Calculated properties

R-3m RbLuO2(0001) on R-3m KLuS2(0001) by r2SCAN+rVV10 → work of interfacial separation 1.16 J m-2, shortest interatomic distance across the interface 2.54 angstrom, interface dipole -0.504 eV
I-42d CuAlS2(101) on P63mc ZnO(11-20) by r2SCAN+rVV10 → work of interfacial separation 1.26 J m-2, shortest interatomic distance across the interface 1.76 angstrom, interface dipole 0.380 eV
BiOCl(001) [P4/nmm] on NaCl(100) [Fm-3m] by r2SCAN+rVV10 → work of interfacial separation 0.395 J m-2, shortest interatomic distance across the interface 2.75 angstrom, interface dipole 0.541 eV
Cu(100) [Fm-3m] on BaSiF$_{6}$(10-10) [R-3m] by r2SCAN+rVV10 (remark: this method failed a lab check: work of separation) → work of interfacial separation 0.344 J m-2